Computed values

product-side complex on the gas-phase ligand-exchange pathway from MoOF$_4$ + AlH(CH$_3$)$_2$ to MoH(O)F$_3$ + Al(CH$_3$)$_2$F, singlet state by ωB97X-D3(BJ) → entropy at 298 K and 1 bar relative to the separated reactants -168.9 J/(mol K), Mo-C distance (additional bond between the two reactants) 2.20 Å, Mo-C Mayer bond order (additional bond between the two reactants) 0.97, F-Al distance (additional bond between the two reactants) 1.70 Å, F-Al Mayer bond order (additional bond between the two reactants) 0.81, total Hirshfeld charge on the first reactant's atoms -0.38 e
reactant complex of the gas-phase ligand exchange CuCl + SiH3N(CH3)2 → Cu(N(CH3)2) + SiH3Cl, singlet state by ωB97X-D3(BJ) → entropy at 298 K and 1 bar relative to the separated reactants -159.9 J/(mol K), total Hirshfeld charge on the first reactant's atoms -0.20 e
the product complex of the gas-phase protolysis Rh(CH2CHCH2)3 + HCOOH → Rh(CH2CHCH2)2(HCOO) + CH3CHCH2, singlet by ωB97X-D3(BJ) → entropy at 298 K and 1 bar relative to the separated reactants -135.9 J/(mol K), total Hirshfeld charge on the first reactant's atoms 0.34 e
product-side complex on the gas-phase ligand-exchange pathway from TaF$_5$ + Si$_2$H$_6$ to TaHF$_4$ + SiH$_3$SiH$_2$F, singlet state by ωB97X-D3(BJ) → entropy at 298 K and 1 bar relative to the separated reactants -141.8 J/(mol K), total Hirshfeld charge on the first reactant's atoms -0.12 e
pre-reaction complex of the gas-phase oxidative addition Ru(CO)$_4$ + HI → RuHI(CO)$_4$, singlet state by ωB97X-D3(BJ) → entropy at 298 K and 1 bar relative to the separated reactants -137.8 J/(mol K), total Hirshfeld charge on the first reactant's atoms -0.16 e